- a-InGaZnO (In:Ga:Zn = 4:2:3), O atom (bonded to 1 In, 1 Ga and 2 Zn; 3.88 Å from the defect) at an O vacancy holding two H (charge 0; as two H on metals; the missing O was bonded to 3 In; nearest metals In at 2.0 Å, In at 2.2 Å, In at 2.3 Å, Ga at 3.0 Å and Zn at 3.1 Å): DFT (r2SCAN) (remark: not checked against measurements; a learned potential made the glass; with the core hole its sign may differ) O 1s binding energy shift without final-state effects, relative to the O average in the defect-free film -0.24 eV, O 1s binding energy shift in the initial-state approximation, relative to the same atom without the defect -0.07 eV
- transfer of one CH3CH(CH2)CH3 group from adsorbed Al(CH3CH(CH2)CH3)2(acac) to the Al/Ni-terminated NiAl(110) surface to leave adsorbed Al(CH3CH(CH2)CH3)(acac), acac: acetylacetonate: optB88-vdW//rev-vdW-DF2 (remark: this method puts whole depositions too far uphill) reaction energy at infinite separation of the adsorbed species -0.17 eV
- NF3/α-cristobalite SiO2(101) with 4.9 Si–CH3 nm⁻², coverage 0.61 per nm², reacted: split into CH3NF2 (with CH3 from the surface, unbound) and F (on Si), 1 F-N bond opened: ωB97M-V//r2SCAN+rVV10 (remark: not checked against measurements; other products may be lower) energy change on reactive adsorption of the gas-phase molecule (negative if exothermic) -3.55 eV
- hafnium silicon selenide (space group No. 129), r²SCAN geometry: r2SCAN + Boltzmann transport with a constant relaxation time (remark: this method missed its lab check on Hall coefficients for a constant mean free path; so anisotropic that a polycrystal's value can lie far from the mean) weak-field ordinary Hall coefficient at 295 K with the magnetic field along the a axis -14.2 ×10⁻¹⁰ m³/C, ordinary Hall coefficient R_0 in the low-field limit (T = 295 K, H ∥ c, negative for electrons) 3.17 ×10⁻¹⁰ m³/C, ordinary Hall coefficient R_0 in the weak-field limit at 295 K, averaged over directions (negative for electron-like carriers) -8.42 ×10⁻¹⁰ m³/C
- reaction Ru(cod)(CO)3(g) + 10 H2(g) → Ru(s) + 3 CO(g) + 8 CH4(g), cod: 1,5-cyclooctadiene: r2SCAN+rVV10//rev-vdW-DF2 (remark: this method missed its lab check, putting depositions too far uphill) electronic energy change of the reaction, ΔE -6.44 eV, reaction free energy at 200 °C with each gas at 1 bar -6.22 eV, reaction free energy at 300 °C with each gas at 1 bar -6.42 eV, reaction free energy at 400 °C with each gas at 1 bar -6.58 eV
- LaPd (space group No. 63), single-crystalline, (010) top surface, in-plane current with I ⟂ [100], specularity parameter p = 0 at all surfaces: r2SCAN + a Boltzmann size-effect model (remark: not checked against measurements; its bulk resistivity comes from a calculation that missed its lab check) electrical resistivity as a 5 nm thin film at 295 K 25.9 μΩ-cm, electrical resistivity as a 10 nm thin film at 295 K 21.6 μΩ-cm, electrical resistivity as a 20 nm thin film at 295 K 19.3 μΩ-cm
- glassy Si3N4, reaction Si-N + HF → Si-F + H-N of one molecule with one Si-N bond, at one Si–N–Si linkage of 113°, 1.66 Å breaking bond selected for a low-energy final state, target Si bonded to 4 N, leaving N to 2 Si: r2SCAN on r2SCAN+rVV10 geometries (remark: the same calculation in r2SCAN+rVV10 missed its lab check on reaction energies; a learned potential made the glass; the molecule splits at another bond first; the attacked bond doesn't fully break) reaction energy relative to the gas-phase molecule and the pristine glass (negative = exothermic) -1.86 eV
- InGaZnO4 in a low-density amorphous state at 5.53 g/cm³, O atom (bonded to 1 In, 1 Ga and 2 Zn; 2.86 Å from the defect) at interstitial H (charge +1; as a hydroxyl; nearest metals Zn at 2.4 Å, Ga at 2.5 Å, Ga at 2.5 Å, In at 2.6 Å and In at 3.0 Å): HSE06 on r2SCAN geometries (remark: such values missed their lab check; a learned potential made the glass) C_Q (e²qQ/h) of ¹⁷O -3.46 MHz